Computed values

PET-OMat-S (machine-learned potential) run on orthorhombic B3AlP3As in Pmm2, no. 25 finished: average volume per atom = 14.2 Å³ per atom